Computed values

According to r2SCAN, Ru: the Ru(0001) surface with 3 N and 2 H added, structure eebe3c has a net change in energy since the start of -1.43 eV.
At the BEEF-vdW level, Ba3Pd8 (R3m) shows a formation energy from the elements of -0.52 eV/atom.